Simulation summary

DFT-HSE06 predicts that interstitial nickel in monoclinic As2Se3 has a r_min(Ni–Se), charge state q = +2 of 2.53 angstrom, a r_min(Ni–Se), charge state q = +1 of 2.48 angstrom, a r_min(Ni–As), charge state q = 0 of 2.29 angstrom and a r_min(Ni–As), charge state q = -2 of 2.22 angstrom.